Simulation summary

Within r2SCAN, the ScMgS2(11-20) surface in R-3m (7.2 Å film) is found to have a surface energy of 1.10 J/m².

ordered PbS0.5Te0.5 in P-1 was studied in r2SCAN, where its theoretical widest DOS gap near the Fermi level EF equals 0.908 eV and its theoretical E_LUMO − E_HOMO equals 0.908 eV.

Within PBEsol+DMFT, the orthorhombic lanthanum titanium trioxide(100) surface in Pnma (8.4 Å film) is found to have a largest screened d-shell local moment in the paramagnetic phase of 0.426 μ_B, a largest instantaneous d-electron local moment of 1.331 μ_B and a QP mass enhancement of 1.575.

Within r2SCAN, neutral Va_O in FeZrBa2O6 in I4/mmm (30-atom cell, from the pure elements) is found to have an E_f of 2.12 eV.

Within vdW-DF3-opt1, the ZrY2P3(100) surface in I4/mmm (7.7 Å film) (remark: doubtful: it includes the strain energy of another functional's geometry) is found to have a surface energy of 1.66 J/m².

A sheet of HgTeSe2 in C2/m (1 layer) was studied in MVS, where its IP equals 5.91 eV.

Within DD-RSH-CAM, zinc-blende magnesium selenide is found to have a theoretical widest DOS gap near the Fermi level EF of 4.406 eV and a theoretical E_LUMO − E_HOMO of 4.406 eV. When it is measured, the band gap is 4.0 eV (zincblende).

Mn2V6Ti in C2/m was studied in r2SCAN, where its density of states N(E) averaged over approximately EF ± 0.2 eV equals 0.949 states/eV per atom.